SrCaRh2Ge2 in P4mm, Ta substituting for Ca, 1 in 4
functional: HSE06
substitutional energy: 2.04 eV

Fe8Si in No. 139, (110) slab, d_slab = 10.3 Å
functional: vdW-DF-cx
average DOS within approximately ±0.2 eV of the Fermi level: 1.085 states/eV per atom
spin polarization around the Fermi energy: -22.20 %
maximum local spin moment: 2.559 Bohr magnetons

LaPd4Ge2 in No. 136
functional: MS-B86bl
average DOS within approximately ±0.4 eV of the Fermi level: 0.539 states/eV per atom

MgIn2 in P-62m
functional: PBEsol
atomic volume: 23.7 Å³/atom

Sr2Nb2O7 in No. 12, (110) slab, d_slab = 5.6 Å
functional: HSE03
remark: doubtful: it includes the strain energy of another functional's geometry
specific surface energy: 0.56 J/m^2

ScS in No. 194, (11-20) slab, d_slab = 3.6 Å
functional: PBEsol
specific surface energy: 1.01 J/m^2

Cs2Tl3Cl5 in No. 12, (010) slab, d_slab = 4.6 Å
functional: HSE06
theoretical electronic band gap: 4.80 eV

TiWRh3Co3 in No. 115, neutral point defect Rh_Ti, 32-site supercell, all Δμ = 0 relative to the elemental phases
functional: BEEF-vdW
remark: doubtful: it includes the strain energy of another functional's geometry
formation enthalpy: 3.01 eV

MgCuP in No. 216
functional: r2SCAN+D4
remark: doubtful: it includes the strain energy of another functional's geometry
heat of formation: -0.46 eV per atom

Y3Ga2SnGe in No. 8
functional: PBEsol
average DOS within approximately ±0.4 eV of the Fermi level: 0.572 states/eV per atom
Voigt–Reuss–Hill shear modulus: 43.89 GPa
modulus of elasticity (Hill average): 110.6 GPa
maximum phonon frequency at Γ (simulation cell): 254.7 cm⁻¹
mixing energy relative to Y3Ga2Ge2 and Y3Ga2Sn2 in the C2/m structure: 5.560 meV atom⁻¹
Poisson's ratio νH in the Hill approximation: 0.260

BaPdCl4 in No. 60
functional: HSE12s
theoretical width of the largest electronic gap close to EF: 3.530 eV
theoretical HOMO-LUMO gap: 3.530 eV

Sc4C2SSe in No. 187, point defect P_C, substituted fraction x = 1/8
functional: N12
average DOS within approximately ±0.4 eV of the Fermi level: 0.183 states/eV per atom